Calculated properties

(2×1)-reconstructed Si0.25Ge0.75(001) surface terminated with hydrogen except at the reaction site, band of the rock of SiH3 bonded to Si (mixed with the motion of the slab's own bonds; 4 modes per cell) at the reacting site after the step Si2H6(g) → SiH3* + SiH3* (at the two atoms of one dimer (bare Si and bare Si)), cell covering 2.5 square nanometres by r²SCAN+rVV10 (remark: the product may have lower forms) → intensity-weighted band center in the harmonic approximation 516 1/cm, harmonic frequency ω of the deuterated analog (D for H) 406 1/cm
H-terminated Si(100)-(2×1) (one H per dimer atom), band of the bend of CH bonded to two C and Hf (the 5th highest in wavenumber of 6 such; 2 modes per cell) at the reacting site after the step Si-H* + HfCp(NMe2)3 → Si-Hf(C5H5)(NMe2)2* + HNMe2, cell covering 1.2 square nanometres by r²SCAN+rVV10 (remark: the product may have lower forms) → intensity-weighted band center in the harmonic approximation 906 1/cm
alpha-quartz SiO2 (P3221, no. 154), C–F complex (C_{O}–F_{i}), charge -1, C1 symmetry, local vibrational mode: the only one, shared by the defect's F and C, in a phonon gap by HSE06 at r²SCAN's lattice (remark: its lab check passed, but had no case like this) → harmonic frequency ω 1033 1/cm
clean monoclinic HfO2(-111) surface, band of the C-H stretch of CH3 bonded to N (the 3rd highest in wavenumber of 3 such; one mode per cell) at the reacting site after the step SiMe3(NMe2) → SiMe3* + NMe2*, cell covering 1.3 square nanometres by rev-vdW-DF2 (remark: such values missed their lab check in r2SCAN+rVV10; the product may have lower forms) → harmonic frequency ω 2717 1/cm
wurtzite GaN (P63mc, no. 186), Si replacing N (Si_{N}), charge 0, Cs but nearly C3v symmetry, local vibrational mode: the 3rd highest of 3, in a phonon gap by HSE06 at r²SCAN's lattice (remark: its lab check passed, but had no case like this) → harmonic frequency ω 397 1/cm
AlN(10-10) with NH2 and H coadsorbed one per site on all first-layer Al and N atoms respectively, band of the bend of NH bonded to three Al (2 modes per cell) at the reacting site after the step N-H* + Hf(NEtMe)4 → N-Hf(NEtMe)3* + HNEtMe, cell covering 0.9 square nanometres by GGA-PBEsol (remark: the product may have lower forms) → intensity-weighted band center in the harmonic approximation 1008 1/cm
gaseous NbF3, name: niobium trifluoride by ωB97X-D3(BJ) (remark: a ground state's spin is unsure) → harmonic vibrational frequency of mode 1 of 6 (ascending order) 54 1/cm, harmonic vibrational frequency of mode 2 of 6 (ascending order) 118 1/cm, harmonic vibrational frequency of mode 3 of 6 (ascending order) 176 1/cm, harmonic vibrational frequency of mode 4 of 6 (ascending order) 594 1/cm, harmonic vibrational frequency of mode 5 of 6 (ascending order) 660 1/cm, harmonic vibrational frequency of mode 6 of 6 (ascending order) 707 1/cm
diamond (111) face with all top-layer carbon atoms singly terminated by hydrogen, band of the bend of CH bonded to three C (2 modes per cell) at the reacting site before the step C-H* + HfCl4 → C-HfCl3* + HCl, cell covering 0.9 square nanometres by GGA-PBEsol → intensity-weighted band center in the harmonic approximation 1208 1/cm
β-phase Si3N4 (0001) surface with areal densities of 6.0 NH2/nm² and 6.0 NH/nm², band of the wag of NH2 bonded to two Si (one mode per cell) at the reacting site after the step N-MoF5* + NH3 → N-MoF4(NH2)* + HF (earlier: MoF6 binds at N-H and loses F as HF; one surface proton had also moved), cell covering 1.5 square nanometres by GGA-PBEsol (remark: such values missed their lab check in r2SCAN+rVV10; the product may have lower forms) → harmonic frequency ω 1229 1/cm
alpha-Al2O3 (R-3c, no. 167), Zn–H complex (Zn_{Al}–H_{i}), charge 0, C1 symmetry, local vibrational mode: the 2nd highest of 3, a bend or wag of H across its bond to O by RPBE at r²SCAN's lattice → harmonic frequency ω 1265 1/cm
ZnGaInO4 (P2/m, no. 10), Zn–H complex (Zn_{Ga}–H_{i}), Ga and Zn ordered in rows, charge 0, Cs symmetry, local vibrational mode: the highest of 3, mainly a stretch of O-H by r²SCAN (remark: rough, as the stretch pulls hard on its neighbours) → harmonic frequency ω 3563 1/cm, harmonic vibrational frequency of the deuterated defect (H → D) 2590 1/cm, ¹⁸O-labelled mode wavenumber in the harmonic approximation (label replacing one ¹⁶O at 0.97 Å from the H of the defect) 3552 1/cm
4H-SiC(0001) slab with one OH adsorbed on every first-layer Si atom, band of the umbrella of CH3 bonded to Si (3 modes per cell) at the reacting site after the step O-H* + SiMe3(NMe2) → O-SiMe3* + HNMe2, cell covering 1.0 square nanometres by GGA-PBEsol (remark: an idealized termination; the product may have lower forms) → intensity-weighted band center in the harmonic approximation 1206 1/cm
gaseous Sc(OH), name: hydroxoscandium by ωB97X-D3(BJ) → harmonic vibrational frequency of mode 1 of 4 (ascending order) 283 1/cm, harmonic vibrational frequency of mode 2 of 4 (ascending order) 298 1/cm, harmonic vibrational frequency of mode 3 of 4 (ascending order) 745 1/cm, harmonic vibrational frequency of mode 4 of 4 (ascending order) 4002 1/cm
diamond-cubic Ge (Fd-3m, no. 227), S–O complex (S_{Ge}–O_{i}), at the measured lattice, charge 0, C1 symmetry, local vibrational mode: the highest of 4, an asymmetric Ge-O-Ge stretch by RPBE → ω_harm (64-site cell, 1 k-point) 770 1/cm
gaseous WOCl⁻, triplet, anion of: chlorooxotungsten by ωB97X-D3(BJ) (remark: a ground state's spin is unsure) → harmonic vibrational frequency of mode 1 of 3 (ascending order) 58 1/cm, harmonic vibrational frequency of mode 2 of 3 (ascending order) 308 1/cm, harmonic vibrational frequency of mode 3 of 3 (ascending order) 992 1/cm
HfSiO4 (I41/amd), F on O's site next to interstitial H, charge 0, C1 symmetry, local vibrational mode: the 3rd highest of 4, mostly of atoms other than the defect's H and F, in a phonon gap by PBEsol at r²SCAN's lattice (remark: its lab check passed, but had no case like this) → ω_harm (96-site cell, 1 k-point) 813 1/cm
gaseous TeHBr⁻, doublet, anion of: bromohydridotellurium by ωB97X-D3(BJ) → harmonic vibrational frequency of mode 1 of 3 (ascending order) 128 1/cm, harmonic vibrational frequency of mode 2 of 3 (ascending order) 339 1/cm, harmonic vibrational frequency of mode 3 of 3 (ascending order) 2192 1/cm
monoclinic ZrO2 (P21/c), N on O's site next to interstitial H, charge +2, at a 3-fold site of O, C1 symmetry, local vibrational mode: the 2nd highest of 3, a bend or wag of H across its bond to N by RPBE at r²SCAN's lattice → harmonic frequency ω 1414 1/cm
gaseous BeH2, name: beryllium dihydride by ωB97X-D3(BJ) → harmonic vibrational frequency of mode 1 of 4 (ascending order) 717 1/cm, harmonic vibrational frequency of mode 2 of 4 (ascending order) 717 1/cm, harmonic vibrational frequency of mode 3 of 4 (ascending order) 2022 1/cm, harmonic vibrational frequency of mode 4 of 4 (ascending order) 2235 1/cm
ordered Hf0.5Zr0.5O2 (Pc, no. 7), Sr–H complex (Sr_{Hf}–H_{i}), polar orthorhombic phase, Hf and Zr in alternate (001) planes, charge -3, C1 symmetry, local vibrational mode: the 2nd highest of 3 by PBEsol at r²SCAN's lattice → harmonic frequency ω 1216 1/cm
gaseous CrCl3⁻, quintet, anion of: chromium trichloride by ωB97X-D3(BJ) → harmonic vibrational frequency of mode 1 of 6 (ascending order) 58 1/cm, harmonic vibrational frequency of mode 2 of 6 (ascending order) 90 1/cm, harmonic vibrational frequency of mode 3 of 6 (ascending order) 115 1/cm, harmonic vibrational frequency of mode 4 of 6 (ascending order) 287 1/cm, harmonic vibrational frequency of mode 5 of 6 (ascending order) 377 1/cm, harmonic vibrational frequency of mode 6 of 6 (ascending order) 382 1/cm
gaseous ScO(OH)⁺, doublet, cation of: hydroxooxoscandium by ωB97X-D3(BJ) → harmonic vibrational frequency of mode 1 of 6 (ascending order) 154 1/cm, harmonic vibrational frequency of mode 2 of 6 (ascending order) 395 1/cm, harmonic vibrational frequency of mode 3 of 6 (ascending order) 456 1/cm, harmonic vibrational frequency of mode 4 of 6 (ascending order) 732 1/cm, harmonic vibrational frequency of mode 5 of 6 (ascending order) 862 1/cm, harmonic vibrational frequency of mode 6 of 6 (ascending order) 3889 1/cm
wurtzite ZnO (P63mc), N on O's site next to interstitial H, charge 0, Cs symmetry, local vibrational mode: the 3rd highest of 3, a bend or wag of H across its bond to N by RPBE at r²SCAN's lattice → harmonic frequency ω 752 1/cm